RPBE predicts that diffusion of the N self-interstitial along the Σ5 (001) twist grain boundary in rock-salt TiN (remark: not checked against measurements) has a point-defect segregation energy from bulk TiN (negative if exothermic) of -5.13 eV.